With LAK, we obtain for C15 LaPt2 (geometry optimized at the r²SCAN level) a mean Fermi velocity vF of 5.14 ×10⁵ m/s.
Calculations on Y2B3C2 (Cmmm, no. 65) (r2SCAN-optimized geometry with lattice parameters a < c < b) with GGA-PBEsol yield a mean Fermi velocity vF of 5.98 ×10⁵ m/s.
Calculations on ZrNi4Zn (F-43m, no. 216) (geometry optimized at the r²SCAN level) with GGA-PBEsol yield a mean Fermi velocity vF of 2.70 ×10⁵ m/s.
Calculations on η-MgZn2 (P63/mmc) (r2SCAN structure) with r²SCAN yield a mean Fermi velocity vF of 9.25 ×10⁵ m/s.
Calculations on SrGa2 (P6/mmm, no. 191) (geometry optimized at the r²SCAN level) with LAK yield a mean Fermi velocity vF of 6.54 ×10⁵ m/s.
Calculations on Rh3Se8 (R-3, no. 148) (geometry optimized at the r²SCAN level) with LAK yield a mean Fermi velocity vF of 4.13 ×10⁵ m/s.
With HSE, we obtain for TiAs2 (Pnnm, no. 58) (r2SCAN-optimized geometry with lattice parameters c < a < b) a mean Fermi velocity vF of 4.38 ×10⁵ m/s.
With HSE, we obtain for B2 YCu (geometry optimized at the r²SCAN level) a mean Fermi velocity vF of 7.51 ×10⁵ m/s.